Computed values

| Crystal | Functional | Result |
|---|---|---|
| reaction Ti(CH3)Cp2* → Ti(CH3)(Cp)* + (Cp)* on Si/Ti-terminated C54-TiSi2(131) (axes a < b < c) | rev-vdW-DF2 | transition-state Ti–C bond length for the bond being broken 2.86 Å; ν_imag of the transition state (magnitude, slab frozen) 73 cm-1; net Bader charge of the adsorbate at the transition state -0.19 e; ΔZPE‡ (forward) -0.02 eV |
| reaction Ti(Cp)* → Ti* + (Cp)* on Si/Ti-terminated Ti5Si3(0001) | rev-vdW-DF2 | transition-state Ti–C bond length for the bond being broken 3.25 Å; ν_imag of the transition state (magnitude, slab frozen) 121 cm-1; ΔZPE‡ (forward) -0.08 eV |